Calculated properties

Crystal & System & Method & Remark & ΔG° at 25 °C [kJ mol⁻¹] \\
\hline
aqueous conversion of [Pb(SO4)(OH)(H2O)]⁻ (distorted trigonal pyramidal, singlet, ligand bound by 1 sulfuryl O) to [Pb(SO4)(OH)(H2O)2]⁻ (seesaw, singlet, ligand bound by 1 sulfuryl O) & balanced by liquid water; ligand, in any protonation state: sulfate & ωB97M-V/SMD//B3LYP-D4 with no outer waters & not checked against measurements & 13.7 \\
aqueous conversion of [Ce(C10H12N2O8)(OH)]²⁻ (roughly pentagonal bipyramidal, doublet, ligand bound by 2 amine N and 4 carboxyl O) to [Ce(C10H12N2O8)(OH)(H2O)]²⁻ (dodecahedral, doublet, ligand bound by 2 amine N and 4 carboxyl O) & balanced by liquid water; ligand, in any protonation state: ethylenediaminetetraacetate & ωB97M-V/SMD//B3LYP-D4 with no outer waters & not checked against measurements & 10.1 \\
aqueous conversion of [Zr(C4H2O4)(OH)2(H2O)2] (distorted octahedral, singlet, ligand bound by 2 carboxyl O) to [Zr(C4H2O4)(OH)2(H2O)3] (capped trigonal prismatic, singlet, ligand bound by 2 carboxyl O) & balanced by liquid water; ligand, in any protonation state: maleate & r²SCAN-D4/SMD//B3LYP-D4 with no outer waters & not checked against measurements & 16.5 \\
aqueous conversion of [Cd(H3SiO4)2(H2O)4] (octahedral, singlet, ligand bound by 2 O, protonated at O ×6) to [Cd(H3SiO4)2(H2O)3] (trigonal bipyramidal, singlet, ligand bound by 2 O, protonated at O ×6) & balanced by liquid water; ligand, in any protonation state: silicate & ωB97M-V/SMD//B3LYP-D4 with no outer waters & not checked against measurements & 10.8 \\
aqueous conversion of [Ce(C9H6NO)(H2O)6]²⁺ (square antiprismatic, doublet, ligand bound by 1 phenolic O and 1 ring N) to [Ce(C9H6NO)(H2O)7]²⁺ (dodecahedral, doublet, ligand bound by 1 phenolic O) & balanced by liquid water; ligand, in any protonation state: 8-hydroxyquinolinate & LC-ωPBE-D3(BJ)/SMD//B3LYP-D4 with no outer waters & not checked against measurements & 22.9 \\
aqueous conversion of [Hf(HPO4)(H2PO4)(OH)3(H2O)]²⁻ (distorted octahedral, singlet, ligand bound by 2 phosphoryl O, protonated at phosphoryl O ×3) to [Hf(HPO4)2(OH)2]²⁻ (octahedral, singlet, ligand bound by 4 phosphoryl O, protonated at phosphoryl O ×2) & balanced by liquid water; ligand, in any protonation state: phosphate & PBE0-D3(BJ)/SMD//B3LYP-D4 with no outer waters & not checked against measurements & 1.4 \\
aqueous conversion of [Hg(CH2N5)2(H2O)2] (distorted seesaw, singlet, ligand bound by 2 ring N) to [Hg(CH2N5)2] (linear, singlet, ligand bound by 2 ring N) & balanced by liquid water; ligand, in any protonation state: 5-aminotetrazolate & r²SCAN-D4/SMD//B3LYP-D4 with no outer waters & not checked against measurements & -2.7 \\
aqueous conversion of [WO2(C9H6NO)(OH)2]⁻ (distorted octahedral, singlet, ligand bound by 1 phenolic O and 1 ring N) to [WO3(C9H6NO)]⁻ (trigonal bipyramidal, singlet, ligand bound by 1 phenolic O and 1 ring N) & balanced by liquid water; ligand, in any protonation state: 8-hydroxyquinolinate & PBE0-D3(BJ)/SMD//B3LYP-D4 with no outer waters & not checked against measurements & 1.7 \\